Within r²SCAN+U, Cr5(PO4)4 in #2 is found to have a ΔE to next VB (same spin) of 0.40 eV and an energy spacing ΔE between the α- and β-spin valence-band tops of 0.46 eV.